Computed values

Al4Ti2Hf3 (space group C2/m) was studied in DFT-r2SCAN (remark: metallic, and in good metals electrons carry most of the heat), where its Pugh's ratio B/G equals 1.54, its longitudinal sound velocity equals 5.41 km s⁻¹, its transverse sound velocity equals 3.19 km s⁻¹, its average speed of sound equals 3.53 km s⁻¹, its Debye temperature equals 400 K and its minimum lattice thermal conductivity κ_min equals 0.95 W/m-K. Within DFT-r2SCAN, ordered CrAs0.25P0.75 (space group Pmm2) (remark: metallic, and in good metals electrons carry most of the heat) is found to have a Pugh's ratio B/G of 1.49, a longitudinal sound velocity of 6.24 km s⁻¹, a transverse sound velocity of 3.71 km s⁻¹, an average speed of sound of 4.11 km s⁻¹, a Debye temperature of 496 K and a minimum lattice thermal conductivity κ_min of 1.2 W/m-K.